First-principles data

At the PBEsol level, ordered Ba0.5Sr0.5CuCrAs2 (C222) shows an electronic density of states near the Fermi level (within about 0.4 eV) of 0.474 states/eV per atom, a spin polarization P close to the Fermi level of 73.26 %, an arithmetic mean of the Voigt and Reuss shear moduli of 28.98 GPa, a Young's modulus (Voigt–Reuss–Hill average) of 75.48 GPa, a highest zone-center phonon frequency of the computed cell of 264.9 cm-1 and a maximum local spin moment of 2.755 Bohr magnetons. According to PBEsol, VWTaO6 (P4_2nm) (remark: not the ground state) has an electronic density of states near the Fermi level (within about 0.4 eV) of 0.393 states/eV per atom, a spin polarization P close to the Fermi level of 12.90 % and a maximum local spin moment of 0.853 Bohr magnetons.